{"compound": "Ta-Nb-Mo-W compound Ta₂Nb₄MoW₅", "space_group": "Cm", "method": "WC", "remark": "doubtful: it includes the strain energy of another functional's geometry", "energy of mixing ΔE_mix (reference states: TaNb₂Mo₃ and TaNb₂W₃, both in space group P2/m) [meV/atom]": -0.525}